Calculations on C₃H₆N₄O₃ in C2/c with r²SCAN+rVV10 yield a splitting of the top two valence bands of 0.00 eV.
Calculations on C2H10Cl4CuN2 in P21/c with HSE06 hybrid DFT yield a calculated energy gap of 2.74 eV.
With r²SCAN shifted to the HSE06 gap, we obtain for rhombohedral perovskite PrAlO₃ a refractive index extrapolated to infinite wavelength of 2.00, a high-frequency relative permittivity of 4.01, a real part of the complex refractive index at 589 nm of 2.03, a Δn (long-wavelength limit) of 0.022, a refractive-index anisotropy at 589 nm of 0.023 and an Abbe number (νd) of 49.
With r²SCAN+rVV10, we obtain for K₄Ce₃InSe₈ in R3̄m an EF-referenced center of mass of the occupied In 5s partial DOS of -6.08 eV, an In 5p PDOS per atom integrated over occupied states of 1.5, a Se 4p PDOS per atom integrated over occupied states of 4.8 and an EF-referenced center of mass of the occupied Se 4p partial DOS of -2.59 eV.